First-principles data

When the reaction Ru(EtCp)2 → Ru(EtCp)* + EtCp* (Ru(EtCp)2 = bis(ethylcyclopentadienyl)ruthenium) on amorphous Ta2O5 with 4.7 OH/nm² (cell footprint 1.27 nm², gas pressure set to 10 Pa) is calculated with transition-state theory on ωB97M-V//r2SCAN+rVV10 (remark: r2SCAN+rVV10 missed its lab check on sticking probabilities; a lower path may exist; one patch of a glass that a learned potential made; the product can fall back, so it assumes a further step that takes 1 s; the slab has a lower form; with estimated vibrations), the log10 of the net rate per site in s⁻¹, ignoring competing reactions (150 °C) is -32.6, the log10 of the net rate per site in s⁻¹, ignoring competing reactions (250 °C) is -27.2, the log10 of the net rate per site in s⁻¹, ignoring competing reactions (350 °C) is -25.2 and the log10 of the net rate per site in s⁻¹, ignoring competing reactions (450 °C) is -23.8.
We ran transition-state theory on ωB97M-V//r2SCAN+rVV10 on the reaction O-H* + RuCp2 → O-Ru(C5H5)* + CpH (RuCp2 = bis(cyclopentadienyl)ruthenium) at a full inhibitor layer of butylphosphonic acid (bound by BuPO3H2 + OH* → PC4H10O3* + H2O; 0.7 per nm²) on methylated amorphous SiO2 with 2.8 × 10¹⁴ Si-CH3/cm² and 1.4 × 10¹⁴ OH/cm² (SiOCH model) (cell footprint 1.45 nm², gas pressure set to 10 Pa) (remark: not checked against measurements; one patch of a glass that a learned potential made; the slab may have a lower form; with estimated vibrations) and found that its log10 of the net rate per site in s⁻¹, ignoring competing reactions (150 °C) is -26.5, its log10 of the net rate per site in s⁻¹, ignoring competing reactions (250 °C) is -20.7 and its log10 of the net rate per site in s⁻¹, ignoring competing reactions (350 °C) is -17.2.
When the reaction Ru(C6H6)(chd) → Ru(chd)* + C6H6* (Ru(C6H6)(chd) = (benzene)(1,3-cyclohexadiene)ruthenium) at a full inhibitor layer of acetic acid (bound by AcOH → C2H3O2* + ½ H2; 5.6 per nm²), less one molecule per cell, on pristine TiN(100) (cell footprint 1.78 nm², gas pressure set to 10 Pa) is calculated with transition-state theory on rev-vdW-DF2//r2SCAN+rVV10 (remark: not checked against measurements; a by-product's leaving isn't counted; from a constrained structure, not a true saddle; its electronic state is in doubt; the product can fall back, so it assumes a further step that takes 1 s; with estimated vibrations), the log10 of the net rate per site in s⁻¹, ignoring competing reactions (150 °C) is -5.7, the log10 of the net rate per site in s⁻¹, ignoring competing reactions (250 °C) is -7.1 and the log10 of the net rate per site in s⁻¹, ignoring competing reactions (350 °C) is -8.0.
When the reaction [C2H5O]* + MoCl5 → Cl* + [C2H5O]MoCl4* at a full inhibitor layer of ethanol (bound by EtOH → C2H5O* + ½ H2; 4.7 per nm²) on clean Cu(111) surface (cell footprint 1.48 nm², gas pressure set to 10 Pa) is calculated with transition-state theory on optB88-vdW//r2SCAN+rVV10 (remark: not checked against measurements; no saddle was found; the product can fall back, so it assumes a further step that takes 1 s; the products lie above the transition state; with estimated vibrations), the log10 of the net rate per site in s⁻¹, ignoring competing reactions (250 °C) is 4.0, the log10 of the net rate per site in s⁻¹, ignoring competing reactions (400 °C) is 3.6 and the log10 of the net rate per site in s⁻¹, ignoring competing reactions (550 °C) is 2.7.
We ran transition-state theory on r2SCAN+rVV10 on the reaction [C4H9S]* + MoO2Cl2 → Cl* + [C4H9S]MoO2Cl at a full inhibitor layer of butanethiol (bound by BuSH + OH* → C4H9S* + H2O; 2.7 per nm²) on amorphous TiO2 with 4.1 OH/nm² (cell footprint 1.46 nm², gas pressure set to 10 Pa) (remark: not checked against measurements; in the adsorbed product the ligand only bridges to the surface; no saddle was found; one patch of a glass that a learned potential made; the products lie above the transition state; with estimated vibrations) and found that its log10 of the net rate per site in s⁻¹, ignoring competing reactions (250 °C) is 4.1, its log10 of the net rate per site in s⁻¹, ignoring competing reactions (400 °C) is 4.1 and its log10 of the net rate per site in s⁻¹, ignoring competing reactions (550 °C) is 4.1.
We ran transition-state theory on rev-vdW-DF2//r2SCAN+rVV10 on the reaction HfCp(NMe2)3 → C11H22HfN3* + H* (by C-H scission, on the surface's metal atoms; HfCp(NMe2)3 = (cyclopentadienyl)tris(dimethylamido)hafnium) on 0.50 ML O/W(110) in the (2×1) phase (3-fold hollow sites) (cell footprint 1.13 nm², gas pressure set to 10 Pa) (remark: this method missed its lab check on sticking probabilities; assumes that the H is carried off; crowded by its periodic images; with estimated vibrations) and found that its log10 of the net rate per site in s⁻¹, ignoring competing reactions (150 °C) is -2.0, its log10 of the net rate per site in s⁻¹, ignoring competing reactions (250 °C) is -3.0, its log10 of the net rate per site in s⁻¹, ignoring competing reactions (350 °C) is -3.7 and its log10 of the net rate per site in s⁻¹, ignoring competing reactions (450 °C) is -4.1.
We ran transition-state theory on rev-vdW-DF2//r2SCAN+rVV10 on the reaction Ru(dmbd)(CO)3 → Ru(dmbd)(CO)2* + CO* (Ru(dmbd)(CO)3 = tricarbonyl(2,3-dimethylbutadiene)ruthenium) on clean Ru(0001) surface (cell footprint 1.01 nm², gas pressure set to 10 Pa) (remark: this method missed its lab check on sticking probabilities; an upper limit; no saddle was found) and found that its log10 of the net rate per site in s⁻¹, ignoring competing reactions (150 °C) is 4.2, its log10 of the net rate per site in s⁻¹, ignoring competing reactions (250 °C) is 4.1, its log10 of the net rate per site in s⁻¹, ignoring competing reactions (350 °C) is 4.1 and its log10 of the net rate per site in s⁻¹, ignoring competing reactions (450 °C) is 4.1.
When the reaction [C2H3O2]* + Hf(NMe2)4 → NMe2* + [C2H3O2]Hf(NMe2)3* (Hf(NMe2)4 = tetrakis(dimethylamido)hafnium) at a full inhibitor layer of acetic acid (bound by AcOH + OH* → C2H3O2* + H2O; 4.1 per nm²) on Mo native oxide, modeled as a-MoO3 with 4.1 OH/nm² (cell footprint 1.46 nm², gas pressure set to 10 Pa) is calculated with transition-state theory on rev-vdW-DF2//r2SCAN+rVV10 (remark: not checked against measurements; a lower path may exist; a structure isn't fully relaxed; from a constrained structure, not a true saddle; includes a rearrangement of the surface; one patch of a glass that a learned potential made; the product can fall back, so it assumes a further step that takes 1 s; the reference layer relaxed to a lower form; with estimated vibrations), the log10 of the net rate per site in s⁻¹, ignoring competing reactions (150 °C) is -7.3, the log10 of the net rate per site in s⁻¹, ignoring competing reactions (250 °C) is -9.1 and the log10 of the net rate per site in s⁻¹, ignoring competing reactions (350 °C) is -10.3.
When the reaction Hf(NMe2)4 → HfC8H24N4(H)* (in which the surface's O-H bond parts, with what it took from the surface in brackets; Hf(NMe2)4 = tetrakis(dimethylamido)hafnium) at a full inhibitor layer of hexamethyldisilazane (bound by SiMe3(NHSiMe3) + H* → SiC3H9* + SiC3H11N; 2.5 per nm²), less one molecule per cell, on amorphous HfO2 with 6.7 OH/nm² (cell footprint 1.19 nm², gas pressure set to 10 Pa) is calculated with transition-state theory on ωB97M-V//r2SCAN+rVV10 (remark: not checked against measurements; a product has no bond to the surface, and might desorb; one patch of a glass that a learned potential made; the product can fall back, so it assumes a further step that takes 1 s; with estimated vibrations), the log10 of the net rate per site in s⁻¹, ignoring competing reactions (150 °C) is -9.0, the log10 of the net rate per site in s⁻¹, ignoring competing reactions (250 °C) is -11.3 and the log10 of the net rate per site in s⁻¹, ignoring competing reactions (350 °C) is -12.8.
We ran transition-state theory on optB88-vdW//r2SCAN+rVV10 on the reaction RuO4 → RuO4* (in which the surface's Si-N bond parts) at a full inhibitor layer of trichloro(propyl)silane (bound by Si(nPr)Cl3 + H* → SiC3H7Cl2* + HCl; 2.6 per nm²) on amorphous Si3N4 with 4.3 NH2 and 4.3 NH per nm² (1.16 nm² cell, gas at 10 Pa) (remark: not checked against measurements; from a constrained structure, not a true saddle; its edge-sharing tetrahedra may be unusually reactive; its electronic state is in doubt; one patch of a glass that a learned potential made; the final products' energy is unknown; the slab has a lower form; with estimated vibrations) and found that its log10 of the net rate per site in s⁻¹, ignoring competing reactions (150 °C) is -42.4, its log10 of the net rate per site in s⁻¹, ignoring competing reactions (250 °C) is -34.1 and its log10 of the net rate per site in s⁻¹, ignoring competing reactions (350 °C) is -28.5.
We ran transition-state theory on rev-vdW-DF2//r2SCAN+rVV10 on the reaction AlMe3 → AlMe2* + Me* (AlMe3 = trimethylaluminium) at a full inhibitor layer of aniline (bound by aniline + OH* → C6H6N* + H2O; 4.5 per nm²), less one molecule per cell, on amorphous Al2O3 with 7.2 OH/nm² (cell footprint 1.11 nm², gas pressure set to 10 Pa) (remark: not checked against measurements; one patch of a glass that a learned potential made; the product can fall back, so it assumes a further step that takes 1 s; the slab has a lower form; with estimated vibrations) and found that its log10 of the net rate per site in s⁻¹, ignoring competing reactions (150 °C) is -3.7, its log10 of the net rate per site in s⁻¹, ignoring competing reactions (250 °C) is -6.0 and its log10 of the net rate per site in s⁻¹, ignoring competing reactions (350 °C) is -7.6.
When the reaction O-[C4H12NSi]* + Ru(EtCp)2 → O-Ru(EtCp)* + [C4H12NSi]EtCp* (Ru(EtCp)2 = bis(ethylcyclopentadienyl)ruthenium) at a full inhibitor layer of bis(dimethylamino)dimethylsilane (bound by SiMe2(NMe2)2 + H* → SiC4H12N* + C2H7N; 2.3 per nm²), less one molecule per cell, on hydroxylated m-ZrO2(-111), bridging OH coverage 4.5 nm⁻² (cell footprint 1.33 nm², gas pressure set to 10 Pa) is calculated with transition-state theory on ωB97M-V//r2SCAN+rVV10 (remark: not checked against measurements; from a constrained structure, not a true saddle; the final products' energy is unknown; with estimated vibrations), the log10 of the net rate per site in s⁻¹, ignoring competing reactions (150 °C) is -75.1, the log10 of the net rate per site in s⁻¹, ignoring competing reactions (250 °C) is -60.5 and the log10 of the net rate per site in s⁻¹, ignoring competing reactions (350 °C) is -51.1.
We ran transition-state theory on rev-vdW-DF2//r2SCAN+rVV10 on the reaction PCl3 → PCl2* + Cl* (opening one of the surface's Si-Si bonds) on silicon (100) surface, 2×1 dimer reconstruction, with one hydrogen atom on each dimer atom (cell footprint 1.18 nm², gas pressure set to 10 Pa) (remark: this method missed its lab check on sticking probabilities; with estimated vibrations) and found that its log10 of the net rate per site in s⁻¹, ignoring competing reactions (150 °C) is -14.7, its log10 of the net rate per site in s⁻¹, ignoring competing reactions (250 °C) is -11.9, its log10 of the net rate per site in s⁻¹, ignoring competing reactions (350 °C) is -10.0 and its log10 of the net rate per site in s⁻¹, ignoring competing reactions (450 °C) is -8.6.
We ran transition-state theory on ωB97M-V//r2SCAN+rVV10 on the reaction Si-H* + AsH3 → Si-AsH2* + H2 on 2×1 reconstruction of the Si0.5Ge0.5 (100) surface terminated with one hydrogen per dimerized atom (cell footprint 1.22 nm², gas pressure set to 10 Pa) (remark: r2SCAN+rVV10 missed its lab check on sticking probabilities; one random arrangement of the alloy; with estimated vibrations) and found that its log10 of the net rate per site in s⁻¹, ignoring competing reactions (150 °C) is -24.2, its log10 of the net rate per site in s⁻¹, ignoring competing reactions (250 °C) is -19.2, its log10 of the net rate per site in s⁻¹, ignoring competing reactions (350 °C) is -15.8 and its log10 of the net rate per site in s⁻¹, ignoring competing reactions (450 °C) is -13.4.
We ran transition-state theory on HSE06-D3(BJ)//r2SCAN+rVV10 on the reaction O-H* + Ru(EtCp)2 → O-Ru(EtCp)* + EtCpH (Ru(EtCp)2 = bis(ethylcyclopentadienyl)ruthenium) on Cu2O(100) surface bearing 5.6 bridging OH groups per nm², representing the native oxide of copper (cell footprint 1.43 nm², gas pressure set to 10 Pa) (remark: r2SCAN+rVV10 missed its lab check on sticking probabilities; with estimated vibrations) and found that its log10 of the net rate per site in s⁻¹, ignoring competing reactions (150 °C) is -18.9, its log10 of the net rate per site in s⁻¹, ignoring competing reactions (250 °C) is -14.7, its log10 of the net rate per site in s⁻¹, ignoring competing reactions (350 °C) is -12.1 and its log10 of the net rate per site in s⁻¹, ignoring competing reactions (450 °C) is -10.3.
We ran transition-state theory on HSE06-D3(BJ)//r2SCAN+rVV10 on the reaction O-[C3H9Si]* + HfCl4 → O-HfCl3* + [C3H9Si]Cl at a full inhibitor layer of (dimethylamino)trimethylsilane (bound by SiMe3(NMe2) + H* → SiC3H9* + C2H7N; 2.7 per nm²), less one molecule per cell, on amorphous WO3 with 4.1 OH per nm² (a model of tungsten's native oxide) (1.46 nm² cell, gas at 10 Pa) (remark: not checked against measurements; one patch of a glass that a learned potential made; with estimated vibrations) and found that its log10 of the net rate per site in s⁻¹, ignoring competing reactions (150 °C) is -14.7, its log10 of the net rate per site in s⁻¹, ignoring competing reactions (250 °C) is -11.1 and its log10 of the net rate per site in s⁻¹, ignoring competing reactions (350 °C) is -9.4.
We ran transition-state theory on optB88-vdW//r2SCAN+rVV10 on the reaction MoO2Cl2 → MoO2Cl* + Cl* at a full inhibitor layer of butanal (bound by butanal → C4H7O* + ½ H2; 5.9 per nm²) on clean Mo(110) surface (cell footprint 1.54 nm², gas pressure set to 10 Pa) (remark: not checked against measurements; from a constrained structure, not a true saddle; the adsorbed precursor is ionized, so this holds only at about one per cell; the inhibitors move aside, over an unknown barrier; the product can fall back, so it assumes a further step that takes 1 s; with estimated vibrations) and found that its log10 of the net rate per site in s⁻¹, ignoring competing reactions (250 °C) is -20.1, its log10 of the net rate per site in s⁻¹, ignoring competing reactions (400 °C) is -18.8 and its log10 of the net rate per site in s⁻¹, ignoring competing reactions (550 °C) is -18.0.
We ran transition-state theory on optB88-vdW//r2SCAN+rVV10 on the reaction Hf(NMe2)4 → C8H23HfN4* + H* (by C-H scission; Hf(NMe2)4 = tetrakis(dimethylamido)hafnium) on Ru(0001) surface covered by disordered RuO2 with 3.8 OH/nm² (Ru native-oxide model) (cell footprint 1.57 nm², gas pressure set to 10 Pa) (remark: r2SCAN+rVV10 missed its lab check on sticking probabilities; a structure isn't fully relaxed; includes a change of the surface's moments; includes a rearrangement of the surface; its electronic state is in doubt; one patch of a glass that a learned potential made; other bonds change too; the product can fall back, so it assumes a further step that takes 1 s; with estimated vibrations) and found that its log10 of the net rate per site in s⁻¹, ignoring competing reactions (150 °C) is -2.0, its log10 of the net rate per site in s⁻¹, ignoring competing reactions (250 °C) is -1.5, its log10 of the net rate per site in s⁻¹, ignoring competing reactions (350 °C) is -1.2 and its log10 of the net rate per site in s⁻¹, ignoring competing reactions (450 °C) is -1.0.